{"compound": "alpha-quartz SiO₂", "system": "substitutional S impurity at the O site adjacent to a substitutional Hf impurity at the Si site, charge +3, spin 1/2, about C1 symmetry, nucleus: Hf with 6 O at 1.89 to 2.56 Å, part of the defect, 3.84 Å from the atom with the most spin", "method": "r²SCAN on HSE06 geometries", "integrated spin magnetization in the atom's Voronoi volume [electrons]": 0.002}
{"compound": "GaP", "system": "P monovacancy adjacent to a substitutional N impurity at the P site, charge 0, spin 1/2, about C1 symmetry, nucleus: Ga with 1 N at 2.03 Å and 3 P at 2.38 to 2.40 Å, 3.39 Å from the atom with the most spin", "method": "DD-PBE0 on HSE06 geometries", "remark": "this charge is never the stable one", "integrated spin magnetization in the atom's Voronoi volume [electrons]": 0.017}
{"compound": "o-HfO₂", "space_group": "Pca2₁, no. 29", "system": "substitutional W impurity at the Hf site, charge -2, spin 1, about C1 symmetry, nucleus: Hf with 7 O at 2.06 to 2.21 Å, 3.45 Å from the atom with the most spin", "method": "PBEsol on HSE06 geometries", "remark": "this charge is never the stable one; the electron may be partly the host's own", "integrated spin magnetization in the atom's Voronoi volume [electrons]": 0.006}
{"compound": "monoclinic ZrO₂", "space_group": "P2₁/c, no. 14", "system": "substitutional Co impurity at the Zr site, charge +2, spin 5/2, about C1 symmetry, nucleus: Co with 6 O at 1.73 to 2.18 Å, part of the defect and with the most spin", "method": "PBEsol on HSE06 geometries", "remark": "a lower, rearranged state exists; the ground state is unsure; another electronic state than HSE06's", "integrated spin magnetization in the atom's Voronoi volume [electrons]": 2.250}